Simulation summary

formula  method  remark  formation energy [eV/atom]
a-Se-In (12 at.% In, balance Se)  r²SCAN+rVV10  -  -0.094
a-Se-Sb (21 at.% Sb, balance Se)  r²SCAN+D3  a learned potential made the glass; the network and its density may be an artifact of the potential  -0.046
a-Se-Sb-Te (16 at.% Sb and 13.4 at.% Te, balance Se)  r²SCAN+D3  a learned potential made the glass; the network and its density may be an artifact of the potential  -0.014
a-S-Se-In (19 at.% Se and 10 at.% In, balance S)  r²SCAN+rVV10  -  -0.063
amorphous As14Se59Te27  r²SCAN+rVV10  -  0.048